First-principles data

Ba4ZrTaRu2O12 [R-3m, #166] | DFT-PBEsol (remark: doubtful: the cell and its end members may not have kept one structure) | ΔE_mix vs. R-3m Ba4ZrRu3O12 and R-3m Ba4ZrTa3O12: -29.49 meV atom⁻¹